Compound & Space group & Case & Method & Remark & Result \\
\hline
Pt5Fe & Cmmm & - & HSE06 hybrid DFT & - & magnetic moment per atom 0.97 Bohr magnetons per atom \\
Rb4Se3S & P3m1 & - & HLE16 & - & electron band mass 1.03 m_0 \\
ZnNiBaBr6 & P312 & - & TASK & doubtful & harmonic average of the effective mass of holes over crystal directions 3.203 m_0 \\
InNiPt2 & P4/mmm & - & MS1 & - & volume per atom 14.9 A^3/atom \\
TlHHfF6 & P1 & - & GGA-PBEsol & without LO-TO splitting & top zone-centre optical mode 1570 cm⁻¹ \\
In4AuCuSc6 & I4/mmm & - & HSE06 hybrid DFT & - & mean density of states in a window of roughly ±0.4 eV centred on EF 0.476 states/eV per atom; energy of mixing ΔE_mix (reference states: Sc3AuIn2 and Sc3CuIn2, both in space group P4/mmm) -3.729 meV per atom \\
Zn3CuAgLa & Amm2 & - & r2SCAN meta-GGA & - & volume per atom 18.0 A^3/atom \\
PbSnGe2 & P3m1 & - & r2SCAN meta-GGA & - & formation energy per atom 0.14 eV atom⁻¹ \\
Rb2CsBr3 & P-3m1 & - & N12 & - & compression modulus 11 GPa \\
InIr4Y & F-43m & - & GGA-PBEsol & without LO-TO splitting & top zone-centre optical mode 246 cm⁻¹ \\
InAgAt4 & I-4 & - & AM05 & doubtful: it includes the strain energy of another functional's geometry & formation energy per atom -0.50 eV atom⁻¹ \\
V2RbCsN4 & F-43m & -1% uniaxial strain along [110] & GGA-PBEsol & - & computed electronic band gap 0.56 eV \\
Ta4Ti & R-3m & - & HSE06 hybrid DFT & - & computed electronic band gap 0.00 eV \\
Ti2ZrHfN4 & Cmmm & - & GGA-PBEsol & - & Debye temperature ΘD from the average sound velocity 700.4 K \\
SrScZn2Ga2 & P-3m1 & - & r2SCAN meta-GGA & without LO-TO splitting & top zone-centre optical mode 226 cm⁻¹ \\
CdHg2S2Se & R3m & - & HSE06 hybrid DFT & - & electron band mass 0.06 m_0 \\
hexagonal diamond Sn & P63/mmc & -0.5% biaxial strain in the (0001) plane & DFT-LDA & - & mean density of states in a window of roughly ±0.2 eV centred on EF 0.066 states/eV per atom \\
PbAgSb & F-43m & - & GGA-PBEsol & - & volume per atom 26.6 A^3/atom \\
CaTlN & P4/nmm & - & GGA-PBEsol & without LO-TO splitting & top zone-centre optical mode 573 cm⁻¹ \\
Ni3IrLu2 & R-3m & - & SevenNet-0 (machine-learned potential) & - & compression modulus 135 GPa \\
AlTa2C MAX phase & P63/mmc & - & HSE06 hybrid DFT & - & lowest Γ-point phonon frequency excluding acoustic modes (imaginary reported as negative) 65.75 cm⁻¹ \\
Sc2S2Se & Immm & - & optB88-vdW & - & formation energy per atom -2.11 eV atom⁻¹ \\
GaAg2CaGe & I4mm & - & MACE-MPA-0 (machine-learned potential) & - & volume per atom 21.2 A^3/atom \\
KTe & Pbam & -0.8% biaxial strain in the (001) plane & r2SCAN meta-GGA & - & lowest Γ-point phonon frequency excluding acoustic modes (imaginary reported as negative) 28.07 cm⁻¹ \\
YGaGe2 & P4/mmm & - & GGA-PBEsol & - & elastic stiffness constant C33 110.2 GPa; elastic stiffness constant C44 45.12 GPa; polarization-averaged intraband plasma energy 7.315 eV; unscreened plasma energy in the basal plane 7.443 eV; intraband plasma frequency ωp (E ∥ c) 7.051 eV; ρ × λ (directional average) 9.651 10⁻¹⁶ Ω m² \\
TiP4 & C2/m & - & rSCAN & doubtful: it includes the strain energy of another functional's geometry & formation energy per atom -0.46 eV atom⁻¹ \\
TiHf3N4Br4 & Pm & - & rVV10 & - & harmonic average of the effective mass of holes over crystal directions 0.906 m_0; G_VRH 23.44 GPa; VRH Young's modulus 61.80 GPa; Γ-point frequency of the computational cell's topmost phonon branch 685.7 cm⁻¹; energy of mixing ΔE_mix (reference states: TiNBr and HfNBr, both in space group R-3m) 12.23 meV per atom; polycrystalline Poisson's ratio ν (Hill average) 0.319 \\
Ag2PS3 & Imm2 & - & SG4 & - & lowest Γ-point phonon frequency excluding acoustic modes (imaginary reported as negative) 42.60 cm⁻¹ \\
Mo2Ta3 & I4/mmm & - & HISS & - & mean density of states in a window of roughly ±0.2 eV centred on EF 0.792 states/eV per atom \\
Ni2PtPd & P4/mmm & - & SevenNet-0 (machine-learned potential) & - & elastic stiffness constant C44 93.34 GPa; polycrystalline Poisson's ratio ν (Hill average) 0.371; polycrystalline longitudinal sound velocity 4.667 km s⁻¹; S-wave velocity of the polycrystalline material 2.116 km s⁻¹; Debye temperature ΘD from the average sound velocity 299.3 K \\
Al2TeSe4 & I4/m & - & HSE06 hybrid DFT & - & computed electronic band gap 2.23 eV \\
Al2BP2As & P3m1 & -0.5% biaxial strain in the (10-10) plane & rMS-RPBEl & - & volume per atom 18.5 A^3/atom \\